DFT results

formula; case; method; pre-kick mean F-Hf bond length to the surface [Å]; Bader charge on the kicked F atom before the kick [e]; average net atomic charge (Bader) per Hf atom bonded to it before the recoil is applied [e]
reconstructed bare monoclinic HfO2(001) with O then replaced by 2 F at 0.9 per nm²; recoil ejection of F from the surface, kick along the outward normal to the F atom, which has 2 F-Hf bonds to the surface and is outermost, 1.06 nm² cell at 0 K; r²SCAN; 2.17; -0.75; 2.59